Within r2SCAN, a Ga atom (bonded to 5 O; 3.96 Å from the defect) at interstitial H (charge -1; as H on metal; nearest metals In at 1.9 Å, In at 2.0 Å, In at 2.2 Å, Zn at 2.9 Å and Ga at 3.2 Å) in a-In–Ga–Zn–O with cation ratio In:Ga:Zn = 2:2:1 (remark: such values missed their lab check; a learned potential made the glass; usually not the lowest form at this charge) is found to have a quadrupole coupling C_Q of ⁷¹Ga of 16.6 MHz and a field-gradient asymmetry η of 0.07.
Within HSE06 on r2SCAN geometries, a Ga atom (bonded to 4 O; 3.18 Å from the defect) at interstitial H (charge -1; as H on metal; nearest metals Ga at 1.7 Å, Zn at 1.8 Å, Ga at 2.9 Å, Zn at 2.9 Å and Ga at 3.2 Å) in amorphous InGaZnO4 (remark: such values missed their lab check; a learned potential made the glass; usually not the lowest form at this charge) is found to have a quadrupole coupling C_Q of ⁷¹Ga of -10.4 MHz.
A Ga atom (bonded to 5 O; 3.53 Å from the defect) at interstitial H (charge -1; as H on metal; nearest metals In at 1.9 Å, In at 2.0 Å, Ga at 2.6 Å, In at 2.9 Å and Ga at 3.4 Å) in amorphous indium-gallium oxide (1:1 In:Ga) was studied in LAK on r2SCAN geometries (remark: such values missed their lab check; a learned potential made the glass; usually not the lowest form at this charge; includes a lasting rearrangement of the glass), where its quadrupole coupling C_Q of ⁷¹Ga equals -19.2 MHz.
Within HSE06 on r2SCAN geometries, a Ga atom (bonded to 4 O at 1.84 to 1.88 Å) in a-In–Ga–Zn–O with cation ratio In:Ga:Zn = 1:3:2 (no defects, quench #4) (remark: such values missed their lab check; a learned potential made the glass) is found to have a quadrupole coupling C_Q of ⁷¹Ga of -17.8 MHz.
A Ga atom (bonded to 5 O; to 4 O without the defect; 3.70 Å from the defect) at an O vacancy holding one H (charge +1; as H on metal; the missing O was bonded to 3 Ga; nearest metals Ga at 1.8 Å, Ga at 2.0 Å, Ga at 2.3 Å, Ga at 3.3 Å and Zn at 3.4 Å) in amorphous gallium-zinc oxide (2:1 Ga:Zn) was studied in LAK on r2SCAN geometries (remark: such values missed their lab check; a learned potential made the glass), where its quadrupole coupling C_Q of ⁷¹Ga equals -16.1 MHz.
Within r2SCAN, a Ga atom (bonded to 4 O; 3.91 Å from the defect) at interstitial H (charge -1; as H on metal; nearest metals Zn at 1.6 Å, Ga at 1.8 Å, In at 3.1 Å, Ga at 3.2 Å and Ga at 3.2 Å) in a-In–Ga–Zn–O with cation ratio In:Ga:Zn = 1:2:1 (remark: such values missed their lab check; a learned potential made the glass; usually not the lowest form at this charge) is found to have a quadrupole coupling C_Q of ⁷¹Ga of 15.8 MHz and a field-gradient asymmetry η of 0.86.
A Ga atom (bonded to 4 O; to 5 O without the defect; 3.65 Å from the defect) at an O vacancy holding one H (charge +1; as H on metal; the missing O was bonded to 3 Ga; nearest metals Ga at 1.8 Å, Ga at 2.0 Å, Ga at 2.0 Å, Zn at 3.2 Å and Ga at 3.4 Å) in amorphous gallium-zinc oxide (5:1 Ga:Zn) was studied in LAK on r2SCAN geometries (remark: such values missed their lab check; a learned potential made the glass; includes a lasting rearrangement of the glass; the sign means little, as η is near 1), where its quadrupole coupling C_Q of ⁷¹Ga equals -13.8 MHz.
A Ga atom (bonded to 4 O; 3.03 Å from the defect) at interstitial H (charge -1; as a hydroxyl; nearest metals Ga at 2.5 Å, Zn at 2.8 Å, In at 2.9 Å, Ga at 3.0 Å and Zn at 3.3 Å) in amorphous In-Ga-Zn oxide (In:Ga:Zn = 1:1:2) was studied in r2SCAN (remark: such values missed their lab check; a learned potential made the glass; metals trap two of the electrons, and in HSE06 such forms are almost never as stable as charge +1; includes a lasting rearrangement of the glass), where its quadrupole coupling C_Q of ⁷¹Ga equals -12.9 MHz and its field-gradient asymmetry η equals 0.77.
A Ga atom (bonded to 4 O; 3.18 Å from the defect) at interstitial H (charge -1; as H on metal; nearest metals Ga at 1.6 Å, Ga at 2.0 Å, Ga at 2.4 Å, In at 3.1 Å and Ga at 3.2 Å) in amorphous indium-gallium oxide (1:5 In:Ga) was studied in r2SCAN (remark: such values missed their lab check; a learned potential made the glass; usually not the lowest form at this charge), where its quadrupole coupling C_Q of ⁷¹Ga equals 9.6 MHz and its field-gradient asymmetry η equals 0.62.
A Ga atom (bonded to 4 O at 1.85 to 1.87 Å) in non-crystalline Ga<sub>2</sub>O<sub>3</sub> (no defects, quench #4) was studied in r2SCAN (remark: such values missed their lab check; a learned potential made the glass), where its quadrupole coupling C_Q of ⁷¹Ga equals -18.8 MHz and its field-gradient asymmetry η equals 0.17.
Within r2SCAN, a Ga atom (bonded to 4 O; 3.00 Å from the defect) at an O vacancy holding two H (charge 0; as two H on metals; the missing O was bonded to 1 In and 2 Ga; nearest metals Ga at 1.8 Å, In at 2.1 Å, Ga at 2.5 Å, Zn at 3.3 Å and Ga at 3.4 Å) in amorphous In-Ga-Zn oxide (In:Ga:Zn = 2:3:1) (remark: such values missed their lab check; a learned potential made the glass) is found to have a quadrupole coupling C_Q of ⁷¹Ga of -21.9 MHz and a field-gradient asymmetry η of 0.80.
A Ga atom (bonded to 5 O; 3.61 Å from the defect) at interstitial H (charge +1; as a hydroxyl; nearest metals Ga at 2.4 Å, In at 2.4 Å, Ga at 2.6 Å, Ga at 2.6 Å and In at 2.8 Å) in amorphous In-Ga oxide (In:Ga = 2:1) was studied in r2SCAN (remark: such values missed their lab check; a learned potential made the glass; includes a lasting rearrangement of the glass; the sign means little, as η is near 1), where its quadrupole coupling C_Q of ⁷¹Ga equals -12.9 MHz and its field-gradient asymmetry η equals 0.96.
Within HSE06 on r2SCAN geometries, a Ga atom (bonded to 4 O; 3.23 Å from the defect) at interstitial H (charge -1; as H on metal; nearest metals Ga at 1.6 Å, Ga at 2.9 Å, Ga at 3.1 Å, In at 3.2 Å and In at 3.2 Å) in a-In–Ga–Zn–O with cation ratio In:Ga:Zn = 1:4:1 (remark: such values missed their lab check; a learned potential made the glass; usually not the lowest form at this charge; includes a lasting rearrangement of the glass; the sign means little, as η is near 1) is found to have a quadrupole coupling C_Q of ⁷¹Ga of -12.4 MHz.
A Ga atom (bonded to 4 O; 3.71 Å from the defect) at an O vacancy holding two H (charge +2; as one H on metal and a hydroxyl; the missing O was bonded to 2 Ga and 2 Zn; nearest metals Ga at 1.8 Å, Zn at 2.6 Å, Zn at 2.9 Å, Ga at 3.0 Å and Zn at 3.1 Å) in amorphous gallium-zinc oxide (1:1 Ga:Zn) was studied in LAK on r2SCAN geometries (remark: such values missed their lab check; a learned potential made the glass; the sign means little, as η is near 1), where its quadrupole coupling C_Q of ⁷¹Ga equals 11.5 MHz.
A Ga atom (bonded to 4 O at 1.81 to 1.89 Å) (the higher in coupling of 2 such) in amorphous In-Ga oxide (In:Ga = 3:1) (defect-free, quenched sample 1) was studied in LAK on r2SCAN geometries (remark: such values missed their lab check; a learned potential made the glass), where its quadrupole coupling C_Q of ⁷¹Ga equals 18.9 MHz.
Within HSE06 on r2SCAN geometries, a Ga atom (bonded to 4 O; 3.84 Å from the defect) at an O vacancy holding one H (charge -1; as H on metal; the missing O was bonded to 4 In; nearest metals In at 2.0 Å, In at 2.1 Å, In at 2.2 Å, In at 2.8 Å and Ga at 3.3 Å) in amorphous indium-gallium oxide (1:2 In:Ga) (remark: such values missed their lab check; a learned potential made the glass; metals trap two of the electrons, and in HSE06 such forms are almost never as stable as charge +1) is found to have a quadrupole coupling C_Q of ⁷¹Ga of 18.7 MHz.